{"compound": "monoclinic ZnCd2MgSO3", "space_group": "Pm", "system": "+1.6% strain along the [010] axis, no transverse cell relaxation", "method": "r2SCAN", "remark": "without LO-TO splitting", "highest phonon wavenumber at q = 0 (without LO–TO splitting) [cm^-1]": 522}
{"compound": "rhombohedral MgGeO3", "space_group": "R32", "method": "TASK", "me* [m0]": 0.38}
{"compound": "Nb2MoZn", "space_group": "P4/mmm", "system": "-2.25% uniaxial strain along [110]", "method": "optB88-vdW", "DOS near EF (about ±0.2 eV) [states/eV per atom]": 0.518, "E_strain [meV/atom]": 5.350, "uniaxial tensile stress (negative in compression) [GPa]": -4.505}
{"compound": "cubic AlIrHfSr", "space_group": "F-43m", "method": "vdW-DF-C09", "calculated lowest direct bandgap [eV]": 1.225}
{"compound": "tetragonal CeTeCl", "space_group": "P4/nmm", "method": "HSE03", "highest spin magnetic moment among all atomic sites [μB]": 0.983}
{"compound": "triclinic Ga2Sb2TeS3Se2", "space_group": "P1", "method": "HISS", "calculated lowest direct bandgap [eV]": 2.409}
{"compound": "tetragonal Zn2SSe", "space_group": "I-42d", "system": "(110) biaxial strain, ε∥ = +1%, ε⊥ = 0", "method": "HSE06", "average nearest-neighbor distance [Å]": 2.397, "min. Zn–1NN distance [Å]": 2.372, "longest Zn bond length in the first coordination shell [Å]": 2.480}
{"compound": "rhombohedral LaGaO3", "space_group": "R-3c", "system": "+3.6% biaxial strain in the (0001) plane", "method": "PBEsol", "lowest zone-centre optic mode frequency (negative when imaginary) [cm^-1]": 65.69, "average electronic part of the relative permittivity": 5.226, "orientationally averaged refractive index in the long-wavelength limit": 2.286, "extraordinary minus ordinary refractive index": -0.084}
{"compound": "hexagonal Al6Zn2Co", "space_group": "P-62m", "method": "LDA", "calculated band gap Eg [eV]": 0.00}
{"compound": "KAlO2", "space_group": "C2", "method": "WC", "remark": "doubtful: it includes the strain energy of another functional's geometry", "E_form [eV per atom]": -2.42, "lab value": "KAlO2 (Pbca): formation enthalpy = -1141 kJ/mol (298 K)"}
{"compound": "tetragonal CdAu2SiS4", "space_group": "I-42m", "method": "HSE06", "calculated density [g/cm3]": 6.262, "average nearest-neighbor distance [Å]": 2.290, "unit-cell edge length a [Å]": 5.604, "cell parameter along the c axis [Å]": 11.19, "average distance from Au to its 4 nearest neighbors [Å]": 2.513}
{"compound": "tetragonal Al3BN2P2", "space_group": "P-4m2", "system": "biaxial ε∥ = +2.4%, (001) plane", "method": "r2SCAN", "E_strain [meV/atom]": 10.66, "average in-plane stress (tensile positive) [GPa]": 5.388}
{"compound": "orthorhombic Al5As3Sb2", "space_group": "Imm2", "method": "HSE06", "calculated band gap Eg [eV]": 1.39}
{"compound": "CrB-type NbB", "space_group": "Cmcm", "system": "+3% biaxial strain in the (010) plane", "method": "r2SCAN", "longest Nb bond length in the first coordination shell [Å]": 2.549, "relative change in the (010) interplanar spacing [%]": -1.231}
{"compound": "orthorhombic TaLaO4", "system": "biaxial ε∥ = +1.5%, (100) plane", "method": "HSE06", "calculated band gap Eg [eV]": 5.11}
{"compound": "3R-InCuO2", "system": "+1.5% strain applied along the [11-20] axis", "method": "PBEsol+D3", "lowest zone-centre optic mode frequency (negative when imaginary) [cm^-1]": 116.5}
{"compound": "trigonal WNbSiC3", "space_group": "P3m1", "system": "(10-10) biaxial strain, ε∥ = +1.6%, ε⊥ = 0", "method": "PET-OMat-S (machine-learned potential)", "E_strain [meV/atom]": 9.767, "average in-plane stress (tensile positive) [GPa]": 7.455}
{"compound": "monoclinic PbSnMg2S2Se2", "space_group": "Cm", "system": "-1% strain applied along the [001] axis", "method": "PBE0-1/3", "calculated band gap Eg [eV]": 2.52}
{"compound": "cubic Cu3N", "method": "SCAN", "remark": "doubtful: it includes the strain energy of another functional's geometry", "E_form [eV per atom]": 0.28, "lab value": "formation enthalpy = 75 kJ/mol (298 K)"}
{"compound": "PdSnSeS2", "space_group": "C2/m", "method": "SCAN+rVV10", "me* [m0]": 0.35}
{"compound": "monoclinic InCdMgKSe2S2", "space_group": "C2", "method": "r²SCAN+D3(BJ)", "average electronic part of the relative permittivity": 4.858, "orientationally averaged refractive index in the long-wavelength limit": 2.204}
{"compound": "monoclinic LuRb2SbTe4", "space_group": "P2/m", "method": "PBEsol", "remark": "doubtful", "static dielectric constant ε0": 21.3}
{"compound": "tetragonal MnCuGdGe2", "space_group": "I-4m2", "system": "biaxial ε∥ = -3.6%, (100) plane", "method": "MVS", "DOS near EF (about ±0.2 eV) [states/eV per atom]": 0.396, "spin polarization around the Fermi energy [%]": -38.42, "highest spin magnetic moment among all atomic sites [μB]": 6.841}
{"compound": "tetragonal In4AgNi", "space_group": "P4/mmm", "method": "SevenNet-l3i5 (machine-learned potential)", "GH [GPa]": 14.28, "modulus of elasticity (Hill average) [GPa]": 39.47, "C11 [GPa]": 78.85, "C12 [GPa]": 51.17, "C13 [GPa]": 43.91, "C33 [GPa]": 69.36}
{"compound": "rhombohedral BiTlNa2Br6", "space_group": "R3", "method": "r2SCAN", "volume per atom [A^3/atom]": 34.1}
{"compound": "rhombohedral ZnMg4S5", "space_group": "R3m", "method": "HSE06", "calculated lowest direct bandgap [eV]": 3.859}
{"compound": "trigonal Sn2Cu2LaBa", "space_group": "P-3m1", "method": "PBEsol", "bulk modulus K [GPa]": 53}
{"compound": "orthorhombic InBAl3Sb5", "space_group": "Imm2", "method": "r2SCAN", "remark": "without LO-TO splitting", "highest phonon wavenumber at q = 0 (without LO–TO splitting) [cm^-1]": 483}
{"compound": "orthorhombic MgCdS2", "space_group": "Pmn21", "system": "+2.4% strain along the [001] axis, no transverse cell relaxation", "method": "r²SCAN+D3(BJ)-ATM", "remark": "without LO-TO splitting", "highest phonon wavenumber at q = 0 (without LO–TO splitting) [cm^-1]": 346}
{"compound": "hexagonal AuCaB", "space_group": "P-6m2", "method": "PBEsol", "remark": "doubtful", "mean carrier speed at the Fermi energy [10⁵ m/s]": 5.591, "c-axis resistivity–mean free path product [10⁻¹⁶ Ω m²]": 18.57}
{"compound": "tetragonal ZnY6GeN8", "space_group": "P-42m", "method": "r²SCAN+D3(BJ)", "me* [m0]": 0.29}
{"compound": "monoclinic NaHClBr", "space_group": "Cm", "method": "r²SCAN+D3(BJ)", "me* [m0]": 0.41}